1. amorphous-phase InGaZnO4, H atom (neighbours Zn at 1.72 Å (which has 3 O), Zn at 1.81 Å (4 O); nearest O at 2.46 and 2.49 Å; H at 2.21 Å) with the most spin in its sphere at an O vacancy holding two H (charge +1; as two H on metals; the missing O was bonded to 1 Ga and 3 Zn; nearest metals Zn at 1.8 Å, Zn at 1.9 Å, Zn at 2.6 Å, Ga at 3.1 Å and In at 3.4 Å): HSE06 on r²SCAN geometries (remark: a learned potential made the glass; the structure isn't a minimum in HSE06; this form is never the stable one in HSE06) one-third of the trace of the ¹H hyperfine tensor 824 MHz, A_min(¹H) (hyperfine principal value of smallest magnitude) 822 MHz, intermediate-magnitude principal value of the ¹H hyperfine tensor 824 MHz, largest-magnitude principal value of the ¹H hyperfine tensor 825 MHz